Computed values

transition-state theory on r2SCAN+rVV10 run on Si(100)-(2×1), with one Cl on each dimer atom, etch step (*O)(*Si)(*SiCl)SiCl + HCl(g) → (*Si)(*SiCl)SiCl2···*OH (HCl adding across the Si-O back bond; O inserted in one of its back bonds), 1.18 nm² cell (remark: this method missed its lab check on barriers) finished: log10 of the reaction rate per free site in s⁻¹ from the gas phase at 1 Torr and 25 °C = -18.0, log10 of the reaction rate per free site in s⁻¹ from the gas phase at 1 Torr and 250 °C = -9.2, log10 of the reaction rate per free site in s⁻¹ from the gas phase at 1 Torr and 600 °C = -4.4, log10 of the rate constant in s⁻¹ for reaction from the adsorbed state at 25 °C = -11.6